We ran Boltzmann equation in PET-MAD, on a structure that the potential relaxed and DFT didn't on MgSc2S4 (Fd-3m) (temperature: 300, grain: 50) and found that its share of the lattice thermal conductivity that is tunnelling between modes at 300 K by the Boltzmann equation in a learned potential is 3 %, its share of the heat-carrying phonons' scattering that is by four-phonon collisions at 300 K by the Boltzmann equation in a learned potential is 5 %, its free path beyond which half of the heat is carried at 300 K by the Boltzmann equation in a learned potential is 88.8 nm and its mean lattice thermal conductivity in grains of 50 nm at 300 K by the Boltzmann equation in a learned potential is 4.65 W/(m K).
When CuAlS2 (I-42d) (temperature: 300) is calculated with Boltzmann equation in PET-MAD, on a structure that the potential relaxed and DFT didn't, the share of the lattice thermal conductivity that is tunnelling between modes at 300 K by the Boltzmann equation in a learned potential is 3 %, the share of the heat-carrying phonons' scattering that is by four-phonon collisions at 300 K by the Boltzmann equation in a learned potential is 20 % and the free path beyond which half of the heat is carried at 300 K by the Boltzmann equation in a learned potential is 185.7 nm.
When LaYO2Te (P4/nmm) (temperature: 300) is calculated with Boltzmann equation in PET-MAD, on a structure that the potential relaxed and DFT didn't, the share of the lattice thermal conductivity that is tunnelling between modes at 300 K by the Boltzmann equation in a learned potential is 2 %, the share of the heat-carrying phonons' scattering that is by four-phonon collisions at 300 K by the Boltzmann equation in a learned potential is 10 % and the free path beyond which half of the heat is carried at 300 K by the Boltzmann equation in a learned potential is 25.2 nm.
When TaRuAs (F-43m) (temperature: 300) is calculated with Boltzmann equation in PET-OMat, on a structure that the potential relaxed and DFT didn't, the share of the lattice thermal conductivity that is tunnelling between modes at 300 K by the Boltzmann equation in a learned potential is 1 %, the share of the heat-carrying phonons' scattering that is by four-phonon collisions at 300 K by the Boltzmann equation in a learned potential is 4 % and the free path beyond which half of the heat is carried at 300 K by the Boltzmann equation in a learned potential is 45.0 nm.
When CsCuTeO3 (P21/m) (temperature: 300) is calculated with Boltzmann equation in PET-MAD, on a structure that the potential relaxed and DFT didn't, the share of the lattice thermal conductivity that is tunnelling between modes at 300 K by the Boltzmann equation in a learned potential is 17 %, the share of the heat-carrying phonons' scattering that is by four-phonon collisions at 300 K by the Boltzmann equation in a learned potential is 20 % and the free path beyond which half of the heat is carried at 300 K by the Boltzmann equation in a learned potential is 6.0 nm.
We ran Boltzmann equation in PET-MAD, on a structure that the potential relaxed and DFT didn't on NaBiO3 (R3c) (temperature: 300) and found that its share of the lattice thermal conductivity that is tunnelling between modes at 300 K by the Boltzmann equation in a learned potential is 8 %, its share of the heat-carrying phonons' scattering that is by four-phonon collisions at 300 K by the Boltzmann equation in a learned potential is 9 % and its free path beyond which half of the heat is carried at 300 K by the Boltzmann equation in a learned potential is 26.3 nm.
When BaInGaP2 (P-6m2) (temperature: 300) is calculated with Boltzmann equation in PET-MAD, on a structure that the potential relaxed and DFT didn't, the share of the lattice thermal conductivity that is tunnelling between modes at 300 K by the Boltzmann equation in a learned potential is 2 %, the share of the heat-carrying phonons' scattering that is by four-phonon collisions at 300 K by the Boltzmann equation in a learned potential is 7 % and the free path beyond which half of the heat is carried at 300 K by the Boltzmann equation in a learned potential is 44.1 nm.
When NaSrAs (F-43m) (temperature: 300, grain: 50) is calculated with Boltzmann equation in PET-MAD, on a structure that the potential relaxed and DFT didn't, the share of the lattice thermal conductivity that is tunnelling between modes at 300 K by the Boltzmann equation in a learned potential is 3 %, the share of the heat-carrying phonons' scattering that is by four-phonon collisions at 300 K by the Boltzmann equation in a learned potential is 9 %, the free path beyond which half of the heat is carried at 300 K by the Boltzmann equation in a learned potential is 26.8 nm and the mean lattice thermal conductivity in grains of 50 nm at 300 K by the Boltzmann equation in a learned potential is 2.02 W/(m K).
We ran Boltzmann equation in PET-MAD, on a structure that the potential relaxed and DFT didn't on CsInSnTe4 (Ama2) (temperature: 300) and found that its share of the lattice thermal conductivity that is tunnelling between modes at 300 K by the Boltzmann equation in a learned potential is 13 %, its share of the heat-carrying phonons' scattering that is by four-phonon collisions at 300 K by the Boltzmann equation in a learned potential is 19 % and its free path beyond which half of the heat is carried at 300 K by the Boltzmann equation in a learned potential is 8.8 nm.
We ran Boltzmann equation in PET-MAD, on a structure that the potential relaxed and DFT didn't on RbYRh4O8 (P-1) (temperature: 300) and found that its share of the lattice thermal conductivity that is tunnelling between modes at 300 K by the Boltzmann equation in a learned potential is 5 %, its share of the heat-carrying phonons' scattering that is by four-phonon collisions at 300 K by the Boltzmann equation in a learned potential is 4 % and its free path beyond which half of the heat is carried at 300 K by the Boltzmann equation in a learned potential is 15.2 nm.
We ran Boltzmann equation in PET-MAD, on a structure that the potential relaxed and DFT didn't on LiCu2VS4 (P-42m) (temperature: 300) and found that its share of the lattice thermal conductivity that is tunnelling between modes at 300 K by the Boltzmann equation in a learned potential is 1 %, its share of the heat-carrying phonons' scattering that is by four-phonon collisions at 300 K by the Boltzmann equation in a learned potential is 17 % and its free path beyond which half of the heat is carried at 300 K by the Boltzmann equation in a learned potential is 83.9 nm.
We ran Boltzmann equation in PET-MAD, on a structure that the potential relaxed and DFT didn't on Li8SnO6 (R-3) (temperature: 300) and found that its share of the lattice thermal conductivity that is tunnelling between modes at 300 K by the Boltzmann equation in a learned potential is 19 %, its share of the heat-carrying phonons' scattering that is by four-phonon collisions at 300 K by the Boltzmann equation in a learned potential is 13 % and its free path beyond which half of the heat is carried at 300 K by the Boltzmann equation in a learned potential is 19.6 nm.
We ran Boltzmann equation in PET-MAD, on a structure that the potential relaxed and DFT didn't on NaBeP (P6_3/mmc) (temperature: 300) and found that its share of the lattice thermal conductivity that is tunnelling between modes at 300 K by the Boltzmann equation in a learned potential is 1 %, its share of the heat-carrying phonons' scattering that is by four-phonon collisions at 300 K by the Boltzmann equation in a learned potential is 23 % and its free path beyond which half of the heat is carried at 300 K by the Boltzmann equation in a learned potential is 21.7 nm.
We ran Boltzmann equation in PET-MAD, on a structure that the potential relaxed and DFT didn't on ZnCoRhO4 (Imma) (temperature: 300) and found that its share of the lattice thermal conductivity that is tunnelling between modes at 300 K by the Boltzmann equation in a learned potential is 1 %, its share of the heat-carrying phonons' scattering that is by four-phonon collisions at 300 K by the Boltzmann equation in a learned potential is 6 % and its free path beyond which half of the heat is carried at 300 K by the Boltzmann equation in a learned potential is 163.7 nm.
When Cs2GeO2Te (Cmc2_1) (temperature: 300) is calculated with Boltzmann equation in PET-MAD, on a structure that the potential relaxed and DFT didn't, the share of the lattice thermal conductivity that is tunnelling between modes at 300 K by the Boltzmann equation in a learned potential is 24 %, the share of the heat-carrying phonons' scattering that is by four-phonon collisions at 300 K by the Boltzmann equation in a learned potential is 23 % and the free path beyond which half of the heat is carried at 300 K by the Boltzmann equation in a learned potential is 3.4 nm.
We ran Boltzmann equation in PET-MAD, on a structure that the potential relaxed and DFT didn't on CdSnF6 (R-3) (temperature: 300) and found that its share of the lattice thermal conductivity that is tunnelling between modes at 300 K by the Boltzmann equation in a learned potential is 13 %, its share of the heat-carrying phonons' scattering that is by four-phonon collisions at 300 K by the Boltzmann equation in a learned potential is 24 % and its free path beyond which half of the heat is carried at 300 K by the Boltzmann equation in a learned potential is 11.0 nm.
We ran Boltzmann equation in PET-MAD, on a structure that the potential relaxed and DFT didn't on BaGa2Se2S2 (Cccm) (temperature: 300) and found that its share of the lattice thermal conductivity that is tunnelling between modes at 300 K by the Boltzmann equation in a learned potential is 4 %, its share of the heat-carrying phonons' scattering that is by four-phonon collisions at 300 K by the Boltzmann equation in a learned potential is 10 % and its free path beyond which half of the heat is carried at 300 K by the Boltzmann equation in a learned potential is 20.0 nm.
When KLi2Cu3N2 (C2) (temperature: 300) is calculated with Boltzmann equation in PET-MAD, on a structure that the potential relaxed and DFT didn't, the share of the lattice thermal conductivity that is tunnelling between modes at 300 K by the Boltzmann equation in a learned potential is 8 %, the share of the heat-carrying phonons' scattering that is by four-phonon collisions at 300 K by the Boltzmann equation in a learned potential is 15 % and the free path beyond which half of the heat is carried at 300 K by the Boltzmann equation in a learned potential is 11.8 nm.
We ran Boltzmann equation in PET-MAD, on a structure that the potential relaxed and DFT didn't on K2Pd3Te4 (Fddd) (temperature: 300) and found that its share of the lattice thermal conductivity that is tunnelling between modes at 300 K by the Boltzmann equation in a learned potential is 24 %, its share of the heat-carrying phonons' scattering that is by four-phonon collisions at 300 K by the Boltzmann equation in a learned potential is 17 % and its free path beyond which half of the heat is carried at 300 K by the Boltzmann equation in a learned potential is 4.0 nm.
We ran Boltzmann equation in PET-MAD, on a structure that the potential relaxed and DFT didn't on LiTaS2 (P63/mmc) (temperature: 300) and found that its share of the lattice thermal conductivity that is tunnelling between modes at 300 K by the Boltzmann equation in a learned potential is 3 %, its share of the heat-carrying phonons' scattering that is by four-phonon collisions at 300 K by the Boltzmann equation in a learned potential is 18 % and its free path beyond which half of the heat is carried at 300 K by the Boltzmann equation in a learned potential is 19.0 nm.
When half-Heusler ZrRuTe (temperature: 300) is calculated with Boltzmann equation in PET-OMat, on a structure that the potential relaxed and DFT didn't, the share of the lattice thermal conductivity that is tunnelling between modes at 300 K by the Boltzmann equation in a learned potential is 0.0 %, the share of the heat-carrying phonons' scattering that is by four-phonon collisions at 300 K by the Boltzmann equation in a learned potential is 5 % and the free path beyond which half of the heat is carried at 300 K by the Boltzmann equation in a learned potential is 48.3 nm.
When Ba2ZnAs2 (Ibam) (temperature: 300) is calculated with Boltzmann equation in PET-MAD, on a structure that the potential relaxed and DFT didn't, the share of the lattice thermal conductivity that is tunnelling between modes at 300 K by the Boltzmann equation in a learned potential is 11 %, the share of the heat-carrying phonons' scattering that is by four-phonon collisions at 300 K by the Boltzmann equation in a learned potential is 6 % and the free path beyond which half of the heat is carried at 300 K by the Boltzmann equation in a learned potential is 12.3 nm.
We ran Boltzmann equation in PET-OMat, on a structure that the potential relaxed and DFT didn't on LiTcN2 (P6_3/mmc) (temperature: 300) and found that its share of the lattice thermal conductivity that is tunnelling between modes at 300 K by the Boltzmann equation in a learned potential is 1 %, its share of the heat-carrying phonons' scattering that is by four-phonon collisions at 300 K by the Boltzmann equation in a learned potential is 17 % and its free path beyond which half of the heat is carried at 300 K by the Boltzmann equation in a learned potential is 21.3 nm.
We ran Boltzmann equation in PET-MAD, on a structure that the potential relaxed and DFT didn't on NaCuO2 (C2/m) (temperature: 300) and found that its share of the lattice thermal conductivity that is tunnelling between modes at 300 K by the Boltzmann equation in a learned potential is 2 %, its share of the heat-carrying phonons' scattering that is by four-phonon collisions at 300 K by the Boltzmann equation in a learned potential is 14 % and its free path beyond which half of the heat is carried at 300 K by the Boltzmann equation in a learned potential is 25.8 nm.